Within PET-OMat-S (machine-learned potential), orthorhombic yttrium nickel germanide Y2NiGe in Amm2, No. 38 is found to have a Hill shear modulus of 36.30 GPa, a Hill-averaged Young's modulus of 94.18 GPa, a polycrystalline Poisson's ratio ν (Hill average) of 0.297, an isotropic aggregate VP of 4.615 km/s, a vt (polycrystal) of 2.478 km/s and a ΘD (elastic) of 295.3 K. tetragonal ruthenium platinum nickel germanide RuPtNi2Ge2 in P4mm, No. 99 was studied in PET-OMat-S (machine-learned potential), where its Hill shear modulus equals 48.89 GPa, its Hill-averaged Young's modulus equals 135.2 GPa, its c11 equals 215.4 GPa, its c12 equals 181.8 GPa, its c13 equals 159.3 GPa and its c33 equals 302.1 GPa. monoclinic magnesium hafnium zirconium nitride Mg2HfZrN4 in P2/m, No. 10 was studied in PET-OMat-S (machine-learned potential), where its Hill shear modulus equals 123.3 GPa, its Hill-averaged Young's modulus equals 299.3 GPa, its polycrystalline Poisson's ratio ν (Hill average) equals 0.214, its isotropic aggregate VP equals 7.077 km/s, its vt (polycrystal) equals 4.268 km/s and its ΘD (elastic) equals 622.8 K. Within PET-MAD-S 1.6 (machine-learned potential), rhombohedral Cd4SSe2Te in R3m, No. 160 is found to have a Hill shear modulus of 28.35 GPa, a Hill-averaged Young's modulus of 73.98 GPa, a c11 of 97.32 GPa, a c12 of 44.10 GPa, a c13 of 45.92 GPa and a c33 of 101.6 GPa. Within MACE-MPA-0 (machine-learned potential), orthorhombic Ti2V2CN in Imm2, No. 44 is found to have a Hill shear modulus of 97.73 GPa, a Hill-averaged Young's modulus of 251.5 GPa, a polycrystalline Poisson's ratio ν (Hill average) of 0.286, an isotropic aggregate VP of 8.002 km/s, a vt (polycrystal) of 4.377 km/s and a ΘD (elastic) of 632.4 K. Within PET-MAD-S 1.6 (machine-learned potential), tetragonal Y3ZnAl2 intermetallic in P4/mmm, No. 123 is found to have a Hill shear modulus of 37.38 GPa, a Hill-averaged Young's modulus of 93.39 GPa, a c11 of 92.40 GPa, a c12 of 46.14 GPa, a c13 of 48.16 GPa and a c33 of 88.83 GPa. PdPtAs4 in P21/c was studied in DFT (PBEsol), where its Hill shear modulus equals 76.00 GPa, its Hill-averaged Young's modulus equals 193.5 GPa, its highest zone-center phonon frequency of the computed cell equals 275.2 cm⁻¹, its formation energy referenced to the Pa-3 phases of PtAs2 and PdAs2 equals 1.008 meV per atom, its polycrystalline Poisson's ratio ν (Hill average) equals 0.273 and its isotropic aggregate VP equals 5.112 km/s. Within SevenNet-0 (machine-learned potential), monoclinic KAgZn3S2O2 in Cm, No. 8 is found to have a Hill shear modulus of 16.08 GPa, a Hill-averaged Young's modulus of 43.83 GPa, a highest zone-center phonon frequency of the computed cell of 492.0 cm⁻¹, a polycrystalline Poisson's ratio ν (Hill average) of 0.363, an isotropic aggregate VP of 4.017 km/s and a vt (polycrystal) of 1.865 km/s. trigonal Ba3OS2 in P-3m1, No. 164 was studied in MACE-MPA-0 (machine-learned potential), where its Hill shear modulus equals 18.92 GPa, its Hill-averaged Young's modulus equals 49.33 GPa, its c11 equals 63.46 GPa, its c12 equals 37.52 GPa, its c13 equals 26.55 GPa and its c33 equals 68.49 GPa. rhombohedral Hg2Zn3S3Se2 in R3m, No. 160 was studied in DFT (PBEsol), where its Hill shear modulus equals 22.30 GPa, its Hill-averaged Young's modulus equals 59.80 GPa, its c11 equals 87.33 GPa, its c12 equals 46.20 GPa, its c13 equals 44.80 GPa and its c33 equals 122.7 GPa. orthorhombic In3Ga2PAs4 in Imm2, No. 44 was studied in DFT (PBEsol), where its Hill shear modulus equals 32.37 GPa, its Hill-averaged Young's modulus equals 82.78 GPa, its polycrystalline Poisson's ratio ν (Hill average) equals 0.279, its Vickers hardness HV from an empirical formula equals 4.888 GPa, its isotropic aggregate VP equals 4.444 km/s and its vt (polycrystal) equals 2.462 km/s. NbCo5 in P-62m was studied in PET-OMat-S (machine-learned potential), where its Hill shear modulus equals 80.37 GPa, its Hill-averaged Young's modulus equals 209.3 GPa, its c11 equals 285.8 GPa, its c12 equals 143.6 GPa, its c13 equals 103.2 GPa and its c33 equals 317.2 GPa.